Simulation summary

Task: estimate the r2SCAN result for the Cu_i–Sn_Hf complex in m-hafnium oxide (net charge +3 e).
Answer: Bader charge of O (one atom 0.9 Å from the defect's centre) -1.16 e, Bader charge of O (one atom 2.1 Å from the defect's centre, the lower in value of 2 sorts there) -1.34 e, Bader charge of O (one atom 2.1 Å from the defect's centre, the higher in value of 2 sorts there) -1.16 e, Bader charge of O (one atom 2.3 Å from the defect's centre) -1.28 e, Bader charge of Hf (one atom 2.4 Å from the defect's centre) 2.61 e and Bader charge of O (one atom 2.4 Å from the defect's centre) -1.34 e

Q: What does r2SCAN give for Y on Hf's site next to a vacancy of O in HfSiO4 (I41/amd) (charge +1)?
A: The Bader charge of O (one atom 4.9 Å from the defect's centre) is -1.47 e, the Bader charge of O (one atom 5.2 Å from the defect's centre) is -1.61 e and the Bader charge of Si (one atom 6.3 Å from the defect's centre) is 3.19 e.

Task: estimate the r2SCAN result for the F_i–Zr_In complex in c-indium oxide (q = 0, 6-fold coordinated In site, host In–O bond lengths 2.13–2.23 Å).
Answer: Bader charge of O (mean over 2 atoms 3.2 Å from the defect's centre) -1.29 e, Bader charge of O (mean over 2 atoms 3.4 Å from the defect's centre) -1.27 e, Bader charge of O (mean over 2 atoms 3.6 Å from the defect's centre) -1.28 e, Bader charge of In (one atom 3.9 Å from the defect's centre) 1.95 e, Bader charge of In (one atom 4.2 Å from the defect's centre) 1.93 e and Bader charge of In (one atom 5.3 Å from the defect's centre) 1.94 e

Q: What does r²SCAN on r²SCAN+rVV10 geometries give for an O atom (in C4H9O2Sb; bonded to C and Sb; accepting an H bond from O; one of 2 alike) of the adsorbed product of the step O-Sb(OEt)2* + H → O-Sb(OEt)(OCHMe)* + H2 (earlier: Sb(OEt)3 binds at O-H and loses OEt as EtOH) on α-cristobalite SiO2(101) with 4.9 Q³ silanols/nm² (surface coverage 0.61 nm⁻²) (remark: the product may have lower forms)?
A: The Bader charge of O (ground state) is -1.19 e and the range of the initial-state O 1s shifts over the like atoms (highest less lowest) is 0.07 eV.

Q: What does r2SCAN give for the Zr_La–Y_La complex in A-lanthanum oxide (charge +1, on the O site with 4 La at 2.37 to 2.45 Å, atom: O with 1 Zr at 2.18 Å, 1 Y at 2.52 Å and 4 La at 2.67 to 3.23 Å, 2.2 Å from the defect)?
A: The Bader charge of O (ground state) is -1.43 e and the change in the Bader charge of O (from the perfect crystal) is 0.01 e.

Task: estimate the r²SCAN on r²SCAN+rVV10 geometries result for a surface O atom (bonded to H and Zr; accepting an H bond from O; 0.4 Å above the adsorbate-free surface's top heavy atom) beside intact adsorbed MeSO3H on hydroxylated (-111) surface of monoclinic ZrO2 with 4.5 bridging OH groups per nm² (surface coverage 0.75 nm⁻²) (remark: at best metastable, as a reacted form is lower; a bond of the surface opens).
Answer: Bader charge of O (ground state) -1.27 e and Bader charge of O (with the core hole, counting its charge) -0.79 e

Task: estimate the r²SCAN on r²SCAN+rVV10 geometries result for an O atom (in HO2; bonded to O, and to Ga of the surface; accepting an H bond from O) of the adsorbed product of the step OH* + H2O2 → OOH* + H2O on (010) β-Ga2O3 hydroxylated to 5.8 bridging and 5.8 terminal OH/nm² (surface coverage 0.73 nm⁻²) (remark: the product may have lower forms).
Answer: Bader charge of O (ground state) -0.64 e

Q: What does r2SCAN give for B on Be's site next to Li on Be's site in wurtzite BeO (P63mc) (charge 0, atom: O with 1 B at 1.45 Å, 2 Be at 1.66 to 1.67 Å and 1 Li at 1.86 Å, 1.4 Å from the defect)?
A: The Bader charge of O (ground state) is -1.66 e and the change in the Bader charge of O (from the perfect crystal) is 0.06 e.

Task: estimate the r²SCAN on r²SCAN+rVV10 geometries result for a surface O atom (bonded to 2 Zn, and to Si of the adsorbate; 0.2 Å above the adsorbate-free surface's top heavy atom) beside reacted SiH2I2 (split into H2ISi (on O and Zn) and I (on Zn)) on bare wurtzite ZnO(10-10) surface (surface coverage 0.75 nm⁻²) (remark: other products may be lower).
Answer: Bader charge of O (ground state) -1.50 e and Bader charge of O (with the core hole, counting its charge) -0.90 e